| formula | functional | remark | result |
|---|---|---|---|
| Si₀.₆₇P₀.₂₈K₀.₀₅O₂.₀₆₅ glass | r2SCAN+rVV10 | a learned potential made the glass; the cells have voids | harmonic heat capacity at 100 K 0.276 J/g·K; harmonic heat capacity at 150 K 0.420 J/g·K; harmonic heat capacity at 200 K 0.541 J/g·K; harmonic heat capacity at 250 K 0.644 J/g·K; harmonic heat capacity at 300 K 0.730 J/g·K; harmonic heat capacity at 400 K 0.863 J/g·K |
| Al₀.₅Si₀.₂₄Zr₀.₁₄Hf₀.₁₂OxNy glass (N/(N+O) = 0.09) | r2SCAN+rVV10 | a learned potential made the glass | harmonic heat capacity at 100 K 0.184 J/g·K; harmonic heat capacity at 150 K 0.300 J/g·K; harmonic heat capacity at 200 K 0.399 J/g·K; harmonic heat capacity at 250 K 0.479 J/g·K; harmonic heat capacity at 300 K 0.543 J/g·K; harmonic heat capacity at 400 K 0.632 J/g·K |
| SiOxNy glass (N/(N+O) = 0.4) | r2SCAN+rVV10 | a learned potential made the glass | harmonic heat capacity at 500 K 0.963 J/g·K; harmonic heat capacity at 600 K 1.03 J/g·K |
| Fe₇₇Si₁₂Zr₁₁ glass | r2SCAN | a learned potential made the glass | harmonic heat capacity at 100 K 0.236 J/g·K; harmonic heat capacity at 150 K 0.320 J/g·K; harmonic heat capacity at 200 K 0.364 J/g·K; harmonic heat capacity at 250 K 0.389 J/g·K; harmonic heat capacity at 300 K 0.404 J/g·K; harmonic heat capacity at 400 K 0.420 J/g·K |
| In₀.₇₃Zn₀.₂₇O₁.₃₆₅ glass | r2SCAN+rVV10 | a learned potential made the glass | harmonic heat capacity at 100 K 0.180 J/g·K; harmonic heat capacity at 150 K 0.257 J/g·K; harmonic heat capacity at 200 K 0.314 J/g·K; harmonic heat capacity at 250 K 0.355 J/g·K; harmonic heat capacity at 300 K 0.384 J/g·K; harmonic heat capacity at 400 K 0.419 J/g·K |
| Co₈₃Zr₁₇ glass | r2SCAN | a learned potential made the glass | harmonic heat capacity at 500 K 0.377 J/g·K; harmonic heat capacity at 600 K 0.380 J/g·K |
| Hf₀.₅₃Al₀.₄₇O₁.₇₆₅ glass | r2SCAN+rVV10 | a learned potential made the glass | harmonic heat capacity at 500 K 0.442 J/g·K; harmonic heat capacity at 600 K 0.460 J/g·K |
| amorphous Al62B20Si11Ca7 oxide | r2SCAN+rVV10 | a learned potential made the glass | harmonic heat capacity at 500 K 1.03 J/g·K; harmonic heat capacity at 600 K 1.09 J/g·K |
| Zn₀.₄₉Sn₀.₂₉Al₀.₁₂Ga₀.₁O₁.₄ glass | r2SCAN+rVV10 | a learned potential made the glass | harmonic heat capacity at 500 K 0.539 J/g·K; harmonic heat capacity at 600 K 0.557 J/g·K |
| Zr₀.₅₈La₀.₂₅Hf₀.₁₇O₁.₈₇₅ glass | r2SCAN+rVV10 | a learned potential made the glass | harmonic heat capacity at 100 K 0.161 J/g·K; harmonic heat capacity at 150 K 0.242 J/g·K; harmonic heat capacity at 200 K 0.303 J/g·K; harmonic heat capacity at 250 K 0.347 J/g·K; harmonic heat capacity at 300 K 0.379 J/g·K; harmonic heat capacity at 400 K 0.417 J/g·K |
| Si₀.₅₇B₀.₂₅P₀.₁₈O₁.₉₇ glass | r2SCAN+rVV10 | a learned potential made the glass | harmonic heat capacity at 500 K 1.01 J/g·K; harmonic heat capacity at 600 K 1.08 J/g·K |
| Co₇₅Ga₆Hf₁₉ glass | r2SCAN | a learned potential made the glass | harmonic heat capacity at 100 K 0.184 J/g·K; harmonic heat capacity at 150 K 0.236 J/g·K; harmonic heat capacity at 200 K 0.262 J/g·K; harmonic heat capacity at 250 K 0.275 J/g·K; harmonic heat capacity at 300 K 0.283 J/g·K; harmonic heat capacity at 400 K 0.291 J/g·K |
| Hf₀.₈₄Mg₀.₁₆O₁.₈₄ glass | r2SCAN+rVV10 | a learned potential made the glass | harmonic heat capacity at 500 K 0.345 J/g·K; harmonic heat capacity at 600 K 0.357 J/g·K |
| In₀.₈₄Si₀.₁₆O₁.₅₈ glass | r2SCAN+rVV10 | a learned potential made the glass | harmonic heat capacity at 100 K 0.173 J/g·K; harmonic heat capacity at 150 K 0.250 J/g·K; harmonic heat capacity at 200 K 0.309 J/g·K; harmonic heat capacity at 250 K 0.353 J/g·K; harmonic heat capacity at 300 K 0.386 J/g·K; harmonic heat capacity at 400 K 0.428 J/g·K |
| Ti₀.₇₁Pb₀.₂Nb₀.₀₉O₁.₈₄₅ glass | r2SCAN+rVV10 | a learned potential made the glass | harmonic heat capacity at 100 K 0.195 J/g·K; harmonic heat capacity at 150 K 0.293 J/g·K; harmonic heat capacity at 200 K 0.370 J/g·K; harmonic heat capacity at 250 K 0.428 J/g·K; harmonic heat capacity at 300 K 0.471 J/g·K; harmonic heat capacity at 400 K 0.526 J/g·K |
| Sn₀.₃₈In₀.₃₂Si₀.₃O₁.₈₄ glass | r2SCAN+rVV10 | a learned potential made the glass | harmonic heat capacity at 100 K 0.177 J/g·K; harmonic heat capacity at 150 K 0.262 J/g·K; harmonic heat capacity at 200 K 0.328 J/g·K; harmonic heat capacity at 250 K 0.380 J/g·K; harmonic heat capacity at 300 K 0.421 J/g·K; harmonic heat capacity at 400 K 0.476 J/g·K |